Computed values

compound & symmetry & theory & result \\
\hline
Sc5Ir4Au & P4/mmm & DFT-r2SCAN & ε$_{2}$^inter(0.5 eV) 50; ε$_{2}$^inter(0.75 eV) 70; ε$_{2}$^inter(1 eV) 63; ε$_{2}$^inter(1.25 eV) 39; ε$_{2}$^inter(1.5 eV) 23; ε$_{2}$^inter(2 eV) 10 \\
orthorhombic TlSiF$_{5}$ & Imm2, orthorhombic & DFT-r2SCAN & c-axis hole effective mass 0.97 m0; hole effective mass along a 6.0 m0; b-axis hole mass m$_{h}$,b 13 m0 \\